First-principles data

- Li4CuFeCl8 (C2/m): BLYP (remark: doubtful: it includes the strain energy of another functional's geometry) heat of formation -1.44 eV atom⁻¹
- ordered W$_{0.5}$Mo$_{0.5}$Te$_2$ (No. 8), two-dimensional (2D) nanosheet, 1-layer: LDA (remark: doubtful: it includes the strain energy of another functional's geometry) heat of formation -0.15 eV atom⁻¹
- gallium lutetium indium oxide (Ga$_4$LuIn$_3$O$_{12}$) (No. 146): PBEsol heat of formation -1.91 eV atom⁻¹
- Pd6BiSb3Se4 (Cm): PBE heat of formation -0.36 eV atom⁻¹
- ordered SiTe$_{0.5}$S$_{1.5}$ (No. 5): PBE heat of formation -0.46 eV atom⁻¹
- scandium aluminum indium nitride (ScAl$_2$InN$_4$) (No. 47): LDA heat of formation -1.13 eV atom⁻¹
- TiSnS2Se2 (P2/m), sheet, 1 layer: PBE+D3(BJ) heat of formation -0.70 eV atom⁻¹
- ordered Ga$_{0.8}$Al$_{0.2}$P (No. 160): LDA heat of formation -0.45 eV atom⁻¹